Crystal & Symmetry & Case & Theory & Remark & Result \\
\hline
InGaZnO$_4$ in the amorphous state & - & O atom (bonded to 2 In and 1 Zn; 3.67 Å from the defect) at an O vacancy holding one H (charge -1; as H on metal; the missing O was bonded to 1 In, 1 Ga and 1 Zn; nearest metals Ga at 1.4 Å, In at 1.7 Å, Zn at 2.2 Å, Zn at 3.3 Å and In at 3.5 Å) & HSE06 on r²SCAN geometries & such values missed their lab check; a learned potential made the glass; metals trap two of the electrons, and in HSE06 such forms are almost never as stable as charge +1 & quadrupole coupling C_Q of ¹⁷O 4.82 MHz \\
CoAl & Pm-3m & in tension along [111], other stresses relaxed & r²SCAN & run without spin, though a magnetic state lies lower at the highest stress & true tensile stress (at 30% tensile strain) 33.2 GPa; true tensile stress (at 32.5% tensile strain) 32.6 GPa \\
clean NiSi(010) surface (indexed in Pnma with b as the shortest axis) & - & Si atom (in F3Si; bonded to 3 F, and to Si of the surface) of reacted SiF4 (split into F3Si (on Si) and F (on Si)), coverage 0.89 per nm² & r²SCAN on r²SCAN+rVV10 geometries & the thin slab distorts; the surface is metastable, as it has a lower form; other products may be lower & Bader charge of Si (ground state) 2.16 e; Bader charge of Si (with the core hole, counting its charge) 2.13 e; adsorbate's gain of Bader electrons with the core hole (which overstates the charge transfer) 0.76 \\
gallium zinc oxide (amorphous, 1 Ga per 5 Zn) & - & O atom (bonded to 4 Zn; 1.99 Å from the defect) at interstitial H (charge -1; as a hydroxyl; nearest metals Zn at 2.3 Å, Zn at 2.4 Å, Ga at 2.5 Å, Zn at 2.5 Å and Zn at 2.6 Å) & r²SCAN & such values missed their lab check; a learned potential made the glass; it may ionize in a larger cell; metals trap two of the electrons, and in HSE06 such forms are almost never as stable as charge +1; includes a lasting rearrangement of the glass & quadrupole coupling C_Q of ¹⁷O -1.61 MHz; field-gradient asymmetry η 0.70 \\
gaseous PtOCl & - & name: chlorooxoplatinum & ωB97X-D3(BJ) & a ground state's spin is unsure & zero-point energy 0.088 eV \\
gaseous PdI2⁺ & - & doublet, rearranged, cation of: palladium diiodide & ωB97X-D3(BJ) & - & shortest Pd-I distance 2.625 Å; I-Pd-I angle 61 degrees \\
hexafluorobutadiene adsorbed on β-Si3N4(0001) with 6.0 F and 6.0 NH per nm² & - & coverage 0.67 per nm², intact & r²SCAN+rVV10 & not checked against measurements & adsorption energy (negative if bound) -0.52 eV \\
initially bare Ag(100), after adsorbing 12.0 Cl per nm² & - & 1.33 nm² cell & rev-vdW-DF2//r²SCAN+rVV10 & a rebuilt layer, which a real surface needn't reach; r2SCAN+rVV10 missed its lab check on level shifts & work function 5.77 eV; change in work function from the unmodified surface 1.24 eV \\